Formula	Symmetry	Method	Remark	Alloy formation enthalpy from the Fm-3m parent compounds SnAs and SnSb [meV/atom]
As2 Sb1 Sn3	Immm, #71	DFT-r2SCAN	doubtful: it includes the strain energy of another functional's geometry	20.86